| Crystal | Space group | System | Theory | Result |
|---|---|---|---|---|
| tetragonal BaMoO4 | - | Rh substitutional on Mo, sublattice concentration 1/4 | hybrid DFT (HSE06) | calculated highest occupied to lowest unoccupied eigenvalue gap 1.600 eV; total spin magnetic moment of the cell 1 μ_B; largest local spin magnetic moment μ_spin 0.403 μ_B |
| ordered NbAs0.25P0.75 | Pm, no. 6 | neutral missing Nb atom (site 6 of 8), 32 atoms per supercell | hybrid DFT (HSE06) | calculated highest occupied to lowest unoccupied eigenvalue gap 0.000 eV |
| Ca1 Cu1 O8 W2 | P-1, no. 2 | neutral H interstitial, 36 atoms per supercell | SOGGA | calculated highest occupied to lowest unoccupied eigenvalue gap 0.000 eV |
| Al2 O3 | Pbcn, no. 60 | Er substitutional on Al, sublattice concentration 1/16 | hybrid DFT (HSE06) | calculated highest occupied to lowest unoccupied eigenvalue gap 6.872 eV; total spin magnetic moment of the cell 3 μ_B; largest local spin magnetic moment μ_spin 2.949 μ_B |